Simulation summary

## free-standing (100) slab of polar orthorhombic (Pca21) HfO2 with 6 cation layers, polar axis c, 1×2 cell, bare, 1 Ba for Hf and 1 O vacancy per 51 Å² cell, dopants in the middle layers
one-shot HSE06 on r2SCAN+rVV10 orbitals and geometries results
remark: not checked against measurements; the k-mesh can miss a band edge
ionization energy of the surface with the higher vacuum level: 8.44 eV
lower of the two faces' vacuum levels minus the valence band edge energy: 7.49 eV
depth of the conduction band minimum below the higher of the two surface vacuum levels: 3.75 eV
lower-vacuum-level-side electron affinity: 2.80 eV
theoretical bandgap energy (counting any surface states): 4.69 eV

## the reaction MoF6* + SiI3* → MoF5* + SiFI3* on Mo/Si-terminated tetragonal MoSi2(110)
r2SCAN+rVV10//rev-vdW-DF2 results
remark: the same calculation in rev-vdW-DF2 missed its lab check; the path may rise further; only an estimate, as no saddle converged
barrier height from the separately adsorbed reactants: 0.63 eV

## wet-etch step in which HBr in water breaks the Al-N bond of the AlN cluster model Al(OH)2(H2O)-NH2, 3 additional explicit water molecules, 1 M preassociated etchant, incoming ligand binds to the metal first
PBE0-D3(BJ)/SMD//B3LYP-D4 results
remark: this method missed its lab check; includes the metal's uptake of water; the metal may hold too few waters
Gibbs free energy of the reactant complex relative to the separated reactants at 25 °C: -20.3 kJ/mol
first transition-state free energy with respect to infinitely separated reactants (aluminum–bromine bond formation and hydrogen transfer, 25 °C): -4.8 kJ/mol
intermediate free energy referenced to the free reactants (bond not yet broken, entering group other than water bonded to the metal, 25 °C): -3.9 kJ/mol
free energy of the second transition state (Al–N bond breaking) relative to the isolated reactants at 25 °C: 36.2 kJ/mol
free energy of the product complex with respect to the isolated reactants at 25 °C: -19.3 kJ/mol

## H2(ads) on θ-CuAl2(001) (Al-term., 7.5 I/nm² preadsorbed), surface cell area 1.46 nm²
rev-vdW-DF2 results
remark: the surface itself rearranges; may include a further rebuilding of the surface
H–H bond distance in the adsorbate: 0.75 angstrom

## α-cristobalite SiO2(101) with 4.9 single silanols per nm², band of the O-H stretch of weakly hydrogen-bonded OH bonded to Ga and Si (one mode per cell) at the reacting site before the step Ga-O-H* + HfCl4 → Ga-O-HfCl3* + HCl (earlier: GaMe3 binds at O-H and loses Me as CH4, then H2O replaces the grafted group's Me with OH, releasing CH4 (twice)), 1.6 nm² cell
r2SCAN+rVV10 results
average length of the stretching bonds: 0.973 angstrom
k_∥ (Cartesian, interatomic, along the bond): 45.3 eV/Å²
length of the H···O hydrogen bond: 2.49 angstrom

## Cl + SiCl(CH3)3 → HCl + SiCl(CH2)(CH3)2 (abstraction, gas phase)
transition-state theory with Eckart tunneling on PW6B95-D3(BJ)//ωB97X-D3(BJ) results
log10(k_∞/cm³ molecule⁻¹ s⁻¹) at 100 °C: -9.8
log10(k_∞/cm³ molecule⁻¹ s⁻¹) at 200 °C: -10.1
log10(k_∞/cm³ molecule⁻¹ s⁻¹) at 300 °C: -10.3
log10(k_∞/cm³ molecule⁻¹ s⁻¹) at 400 °C: -10.4

## dissociation of adsorbed CH4 into adsorbed CH3 and H on AlCl-precovered Al/Co-terminated CoAl(110) (4.4 AlCl/nm²), surface cell area 0.91 nm²
RPBE//rev-vdW-DF2 results
E_a of the reverse step, with the products adsorbed apart as the reference: 0.80 eV
energy of the activated complex relative to the reactant in the gas phase: 1.04 eV
transition-state energy relative to that on the clean surface, both referenced to the gas phase: 0.06 eV

## [Pd(C2H4NO2)(OH)(H2O)](aq), square planar, singlet, ligand bound by 1 amine N and 1 carboxyl O; ligand, in any protonation state: glycinate
B3LYP-D4/C-PCM with no outer waters results
Pd–N_amine bond distance: 2.023 angstrom
d(Pd–O_carboxyl): 2.042 angstrom
Pd–OH bond length: 1.986 angstrom
Pd–O(H2O) bond length: 2.111 angstrom